## Sr2Ag3AlSn4 (P-4m2), neutral Ag-site vacancy (VAg) (5-fold site), 30-atom host supercell
DFT-r2SCAN results
average outward displacement of the defect's nearest neighbors: -0.133 Å
maximum displacement of a host atom from its unrelaxed position: 0.241 Å

## TaNbAs2 (Imm2), neutral Ta antisite on the Nb site (TaNb), 36-atom supercell at -2.4% (001) epitaxial strain, {001} in tetragonal indexing
DFT-PBEsol results
average outward displacement of the defect's nearest neighbors: 0.001 Å
maximum displacement of a host atom from its unrelaxed position: 0.006 Å